Simulation summary

Within HSE06, a Si vacancy near the interface of ZrO2/SiO2 on (001)-oriented Si (d = 7.2 Å into Si, interface 1, upper Si (001)/SiO2, 4 Si neighbours bonded to the site, EF = VBM(Si), referenced to Si) (remark: one site in one model; not converged with the cell's size; not checked against measurements) is found to have a formation energy for a defect charge of -2 of 5.69 eV.